rev-vdW-DF2 predicts that the reaction MoO2F* → MoO2* + F* on Mo(110) precovered with 7.1 C per nm² (1.12 nm² cell) (remark: this method puts whole depositions too far uphill; the surface itself rearranges; the layer rearranges into a higher form than its reference, and a lower one may exist; the layer has a lower arrangement that the search missed; the search may have missed a lower arrangement of the layer; may include a further rebuilding of the surface) has a ΔE of reaction with adsorbates at infinite separation of -0.90 eV. RPBE//rev-vdW-DF2 gives the H-transfer step from adsorbed CH₃CHOH to the Rh(111) surface, CH₃CHOH* → CH₃COH* + H* (remark: not checked against measurements) a ΔE of reaction with adsorbates at infinite separation of -0.41 eV. r2SCAN+rVV10 predicts that the reaction TiCl4 → TiCl3* + Cl* on bare Ru(0001) (1.01 nm² cell) (remark: not checked against measurements; other bonds change too) has an energy of the adsorbed products relative to the separated reactants of -3.55 eV. rev-vdW-DF2//r2SCAN+rVV10 predicts that the reaction [C2H3O2]* + Ru(chd)(CO)3 → [C2H3O2]Ru(chd)(CO)2* + CO (Ru(chd)(CO)3 = tricarbonyl(1,3-cyclohexadiene)ruthenium) at a full inhibitor layer of acetic acid (bound by AcOH + OH* → C2H3O2* + H2O; 3.4 per nm²) on amorphous SiO₂ with 4.1 OH/nm² (surface cell area 1.45 nm²) (remark: not checked against measurements; one patch of a glass that a learned potential made; the slab has a lower form) has an energy of the adsorbed products relative to the separated reactants of 0.66 eV and a ΔE_rxn (separated reactants → separated products) of 0.95 eV. rev-vdW-DF2//r2SCAN+rVV10 predicts that the reaction Si2Cl6 → Si(SiCl3)Cl2* + Cl* at a full inhibitor layer of aniline (bound by aniline → C6H6N* + ½ H2; 2.0 per nm²), less one molecule per cell, on clean W(110) (surface cell area 1.48 nm²) (remark: not checked against measurements; other bonds change too) has an energy of the adsorbed products relative to the separated reactants of -4.02 eV. optB88-vdW//rev-vdW-DF2 gives the reaction MeCpH* → (MeCp)* + H* on Ir(111) (MeCpH: 1-methylcyclopentadiene) (remark: not checked against measurements) a ΔE of reaction with adsorbates at infinite separation of -0.31 eV. rev-vdW-DF2 gives the surface reaction CH₃NCH₂O(ads) + O(ads) → CH₃NCHO(ads) + OH(ads) on Cu(111) (remark: not checked against measurements) a ΔE of reaction with adsorbates at infinite separation of -1.30 eV. optB88-vdW//rev-vdW-DF2 gives splitting of adsorbed cyclo[CH(SiH₃)CHCHCHCH] into adsorbed Cp and adsorbed SiH₃ on the Ni/Si-terminated (111) facet of NiSi (remark: not checked against measurements) a ΔE of reaction with adsorbates at infinite separation of -0.79 eV. optB88-vdW//rev-vdW-DF2 predicts that the loss of one F atom from adsorbed Al(CH₃)F to the Al/Rh-terminated RhAl(110) surface, leaving Al(CH₃)* and F* (remark: this method puts whole depositions too far uphill) has a ΔE of reaction with adsorbates at infinite separation of 0.69 eV. RPBE//rev-vdW-DF2 predicts that the reaction Al(C2H5)(EtCp)* → Al(EtCp)* + C2H5* on Al-terminated RuAl(100) (remark: this method puts whole depositions too far uphill) has a ΔE of reaction with adsorbates at infinite separation of -0.01 eV. optB88-vdW//rev-vdW-DF2 predicts that the loss of one Cl atom from adsorbed Al(CH₂CHCH₂)Cl to the Al/Co-terminated CoAl(110) surface, leaving Al(CH₂CHCH₂)* and Cl* (remark: this method puts whole depositions too far uphill) has a ΔE of reaction with adsorbates at infinite separation of 0.19 eV. RPBE//rev-vdW-DF2 predicts that the loss of one H atom from adsorbed Ti(NH)Cl to the N/Ti-terminated TiN(100) surface, leaving TiNCl* and H* (remark: this method puts whole depositions too far uphill) has a ΔE of reaction with adsorbates at infinite separation of 0.87 eV. RPBE//rev-vdW-DF2 gives the reaction HCl* → Cl* + H* on Ni-terminated δ-Ni2Si(100) (axes b < a < c) (remark: not checked against measurements) a ΔE of reaction with adsorbates at infinite separation of -0.94 eV. RPBE//rev-vdW-DF2 predicts that the reaction SiI2CH2CHCH2* → CH2CHCH2* + SiI2* on Si-terminated CoSi2(111) (remark: not checked against measurements) has a ΔE of reaction with adsorbates at infinite separation of 0.01 eV. RPBE//rev-vdW-DF2 predicts that the reaction SiH4* + F* → SiH3* + HF* on Mo/Si-terminated tetragonal MoSi2(110) (remark: not checked against measurements) has a ΔE of reaction with adsorbates at infinite separation of 0.82 eV. r2SCAN+rVV10//rev-vdW-DF2 predicts that the reaction SiH3Br* → SiH2Br* + H* on Si-terminated NbSi2(10-12) (remark: not checked against measurements) has a ΔE of reaction with adsorbates at infinite separation of -0.64 eV. rev-vdW-DF2 gives Al(CH₃)₂* + CuCl* → Al(CH₃)₂Cl* + Cu* on θ-CuAl₂(001) (Al termination) (remark: this method puts whole depositions too far uphill; the surface itself rearranges) a ΔE of reaction with adsorbates at infinite separation of -0.32 eV. HSE06-D3(BJ)//r2SCAN+rVV10 predicts that the etch step (*O)2(*SiH)SiH + H(g) → (*O)(*SiH)SiH• + *OH (H• breaking the Si-O back bond, from the O side; O inserted in two of its back bonds) on H-terminated Si(100)-(2×1) (one H per dimer atom) (cell area 1.18 nm²) (remark: not checked against measurements) has a product energy relative to the separated reactants of -0.09 eV.